Compound & Symmetry & System & Theory & Theoretical energy gap [eV] \\
\hline
orthorhombic CaPdSn2 & Cmcm, No. 63 & P = 6 GPa & DFT-PBEsol & 0.00 \\
trigonal Cd2Pb3SnS6 & P3m1, No. 156 & - & DFT (r2SCAN) & 0.54 \\